zinc blende cadmium telluride in F-43m; LAK; Hill-averaged shear modulus GH: 14.95 GPa; VRH Young's modulus: 39.37 GPa; elastic constant C11: 46.38 GPa; elastic constant C12: 30.65 GPa; elastic constant C44: 22.94 GPa; vs measured: shear modulus 14 GPa (polycrystal, 298 K), Young's modulus 38.4 GPa, C11 53.8 GPa (zinc blende, 298 K), C12 36.9 GPa (300 K), C44 20.4 GPa (cubic)
BiSbSe2Te in R3m; PET-OMat-S+D3(BJ) (machine-learned potential); Hill-averaged shear modulus GH: 16.71 GPa; VRH Young's modulus: 42.52 GPa; elastic constant C11: 65.18 GPa; elastic constant C12: 20.32 GPa; elastic constant C13: 22.65 GPa; elastic constant C33: 33.00 GPa
YScN2 in P4/mmm; DFT-PBEsol; Hill-averaged shear modulus GH: 140.7 GPa; VRH Young's modulus: 337.3 GPa; elastic constant C11: 372.4 GPa; elastic constant C12: 94.05 GPa; elastic constant C13: 91.44 GPa; elastic constant C33: 379.6 GPa
LaY2LuO6 in Cm; MACE-MPA-0 (machine-learned potential); Hill-averaged shear modulus GH: 52.40 GPa; VRH Young's modulus: 137.1 GPa; Poisson's ratio (Hill): 0.308; polycrystalline longitudinal elastic wave velocity vl: 5.316 km/s; transverse elastic wave velocity in the polycrystal: 2.801 km/s; Debye temperature from elastic wave velocities: 381.4 K